[LAK on r²SCAN geometries] amorphous InGaZnO4 with a low mass density of 4.75 g cm⁻³, Ga atom (neighbours O at 1.80, 1.85, 1.91 and 1.92 Å; nearest metal Zn at 2.81 Å; 4.33 Å from the defect) at an O vacancy (charge +1; the missing O was bonded to 3 In; nearest metals In at 2.0 Å, In at 2.3 Å, In at 2.4 Å, Ga at 3.3 Å and Ga at 3.7 Å) (remark: a learned potential made the glass; this form is never the stable one in HSE06): Ns↑ − Ns↓ in the atom's PAW sphere = 0.005 electrons, spin-up minus spin-down p occupancy of the atom's PAW sphere = 0.008 electrons, nd↑ − nd↓ in the atom's PAW sphere = 0.002 electrons
[PBEsol on HSE06 geometries] α-quartz SiO2 [P3221], N on O's site next to interstitial H, charge +1, spin 1/2, about C1 symmetry, nucleus: Si with 3 O at 1.58 to 1.59 Å and 1 N at 1.80 Å, 1.8 Å from the atom with the most spin, mean of 2 alike (remark: the isotropic part lacks core polarization): isotropic hyperfine constant a(²⁹Si) = 25.9 MHz, anisotropic ²⁹Si hyperfine constant b (A∥ = a + 2b) = 0.22 MHz